Computed values

formula  space group  case  theory  V(host + one Mn atom) − V(host) [Å^3]  change in total magnetization of the cell upon insertion of one Mn atom [Bohr magnetons]
monoclinic AlIn3N4  #8  Mn interstitial defect  DFT (r2SCAN)  20.7  4.05
monoclinic magnesium dimolybdate  #14  Mn interstitial defect  DFT (r2SCAN)  -8.8  3.17